Simulation summary

| Compound | Symmetry | Case | Functional | Remark | Result |
|---|---|---|---|---|---|
| rhombohedral ZnScGaO4 | R3m, No. 160 | - | r2SCAN meta-GGA | - | net magnetic moment 0.00 μB per atom |
| monoclinic Ba(O2)2 | C2/c, No. 15 | - | r2SCAN meta-GGA | with most of the surface rearranged | elongation of the equilibrium shape 1.155; flatness of the equilibrium shape 1.07; share of the equilibrium shape on its main form of face 34 %; mean surface energy of the equilibrium shape 0.26 J/m²; formation energy of a 5 nm particle -1.176 eV per atom; sphericity of the equilibrium shape 0.93 |
| trigonal Ta2Be3 | P-3m1, No. 164 | (10-10) face | r2SCAN meta-GGA | - | surface energy 2.79 J/m² |
| tetragonal CuCd2AlS4 | I-42m, No. 121 | (101) face | r2SCAN meta-GGA | - | surface energy 0.51 J/m² |
| tetragonal Nb4CrSi3 | I4/mcm, No. 140 | (321) face | r2SCAN meta-GGA | on (321), nearest to Nb | barrier to splitting adsorbed H2O in r2SCAN 0.17 eV; transition-state energy for splitting H2O in r2SCAN -0.824 eV |
| monoclinic ZnZr6N3 | P21/m, No. 11 | - | r2SCAN meta-GGA | - | density 6.80 g/cm³; energy above competing phases 75 meV/atom; cohesive energy 6.23 eV/atom; states at Fermi level 0.44 per eV per atom |
| BaTi6O13 | P-1 | V on Ti's site | the study of a defect in HSE06 (with r2SCAN's lattice and size correction) | - | defect's donor level by HSE06, below the conduction-band bottom 1.99 eV; defect's acceptor level by HSE06, above the valence-band top 3.11 eV; defect's deepest level by HSE06, from the nearer band edge 1.99 eV |
| V2RuGe | F-43m | (331) surface | r2SCAN meta-GGA | - | surface energy 2.03 J/m² |